Computed values

O vacancy with added N near the amorphous HfO2/amorphous SiO2 interface (model 2), 1.0 Å deep in a-HfO2, measured from interface 1 | HISS (remark: one site in one model; includes a wider rearrangement of the stack; an unsure charge correction; the same calculation in HSE06 missed its lab check) | E_t − E_v (+5/+4), a-HfO2: 1.65 eV | E_t − E_v (+4/+2), a-HfO2: 2.46 eV | E_t − E_v (+4/0), a-HfO2: 2.44 eV